DFT results

Sc$_3$InN(100) on GeAsSe(001) by r2SCAN+rVV10 with HSE06 band edges (remark: this method failed a lab check: a barrier's change between two metals on one substrate) => φ$_{Bn}$ 1.40 eV, φ$_{Bp}$ 0.876 eV
TiN(100) on AgInO$_2$(01$\bar{1}$2) by r2SCAN+rVV10 with HSE06 band edges (remark: this method failed a lab check: a barrier's change between two metals on one substrate) => φ$_{Bn}$ -0.241 eV, φ$_{Bp}$ 1.86 eV
TiN(100) on Cu$_2$SnS$_3$(010) by r2SCAN+rVV10 with HSE06 band edges (remark: this method failed a lab check: a barrier's change between two metals on one substrate) => φ$_{Bn}$ 0.0465 eV, φ$_{Bp}$ 0.556 eV
NiSi on Ga2AsSb(110) by r2SCAN with HSE06 band edges (remark: this method failed a lab check: a barrier's change between two contacts on one III–V crystal; this method failed a lab check: a barrier's change between two nitrides or other such compounds on Si or Ge) => φ$_{Bn}$ 0.0183 eV, φ$_{Bp}$ 0.393 eV
GaN–Tb$_2$O$_3$ interface by r2SCAN with hybrid band edges (remark: a learned potential made the glass; this method failed a lab check: barrier for electrons; 4f levels left out) => CBO (Tb$_2$O$_3$ relative to GaN) 0.916 eV
HfN(100) on cubic LaAlO$_3$(110) by r2SCAN+rVV10 with HSE06 band edges (remark: this method failed a lab check: a barrier's change between two metals on one substrate) => φ$_{Bn}$ 0.230 eV, φ$_{Bp}$ 4.64 eV
P-6m2 WC(10-10) on Ia-3 Lu2O3(110) by r2SCAN+rVV10 with HSE06 band edges (remark: this method failed a lab check: a barrier's change between two metals on one substrate) => φ$_{Bn}$ 2.71 eV, φ$_{Bp}$ 3.00 eV
HoS(100) on InGaP$_2$(112) [zincblende (110)], coincidence cell 3 by r2SCAN+rVV10 with HSE06 band edges (remark: this method failed a lab check: a barrier's change between two metals on one substrate; 4f levels left out) => φ$_{Bn}$ 1.10 eV, φ$_{Bp}$ 0.682 eV
TiRe(100) on ZnIn$_2$Te$_4$(100) by r2SCAN+rVV10 with HSE06 band edges (remark: this method failed a lab check: a barrier's change between two metals on one substrate) => φ$_{Bn}$ 1.08 eV, φ$_{Bp}$ 0.362 eV
P63/mmc AlTi4N3(0001) on F-43m InP(110) by r2SCAN+rVV10 with HSE06 band edges (remark: this method failed a lab check: a barrier's change between two metals on one substrate) => φ$_{Bn}$ 0.0739 eV, φ$_{Bp}$ 1.31 eV
WB$_2$(0001) on SrTe(100) by r2SCAN+rVV10 with HSE06 band edges (remark: this method failed a lab check: a barrier's change between two metals on one substrate) => φ$_{Bn}$ 0.186 eV, φ$_{Bp}$ 2.01 eV
monolayer WSSe (S side down) on a TiN(100) electrode by r2SCAN+rVV10 with HSE06 band edges (remark: this method failed a lab check: a barrier's change between two contacts, against spectra) => φ$_{Bn}$ 0.133 eV, φ$_{Bp}$ 1.80 eV